Calculations on AuC2InTi4 [P-6m2, No. 187] with HSE06 yield a theoretical bandgap of 0.00 eV.
Calculations on the (10-10) surface plane of TiZn2 Laves phase (13.0-Å-thick slab) with PBEsol yield a net spin moment of 0.40 μB per atom.
Calculations on the (0 1 0) surface plane of S3SbY [P21/m, No. 11] (12.2-Å-thick slab) with vdW-DF3-opt1 yield an ionization potential of 5.18 eV.
Calculations on zinc at the boron position in rhombohedral BaSb₂B₂O₇ [R32] (1-in-6 replacement) with MACE-MPA-0 (machine-learned potential) yield an energy of substitution of 3.10 eV.